DFT results

According to HSE12s, TlGeSbBr$_{6}$ [#149] has a volume of 37 Å³/atom.
According to DFT (PBEsol), Nb$_{3}$ZnIn$_{2}$ [#123] (at 6 GPa) has a volume of 17 Å³/atom.